DFT (LDA) run on B8 Sc3 Y1 [P6/mmm] (remark: doubtful: it includes the strain energy of another functional's geometry) finished: alloy formation enthalpy from the P6/mmm parent compounds YB2 and ScB2 = 24.89 meV per atom